Simulation summary

Q: What does r2SCAN give for a BaHf4N6(3 1 1) slab [Cmmm]?
A: The surface formation energy is 1.59 J m⁻².

Task: estimate the r2SCAN result for the (20-23) surface of Re2C [P63/mmc].
Answer: surface formation energy 3.95 J m⁻²

Q: What does r2SCAN+rVV10 give for the (101) surface of Ga2Al2GeSb2Te [C2]?
A: The surface formation energy is 0.77 J m⁻².

Q: What does LDA give for the (110) surface of orthorhombic MgSiN2 [Pna21] (remark: may be polar)?
A: The surface formation energy is 2.49 J m⁻².